First-principles data

r2SCAN meta-GGA gives NpTe2 (P4/nmm) a volume of 30.6 Å³ per atom.
r2SCAN meta-GGA predicts that ScCu3 (I4/mmm) has a volume of 13.9 Å³ per atom.
r2SCAN meta-GGA gives BaYCu4 (Pmma) a volume of 21.4 Å³ per atom.
r2SCAN meta-GGA predicts that Rb2Li2SiO4 (P-1) has a volume of 15.0 Å³ per atom.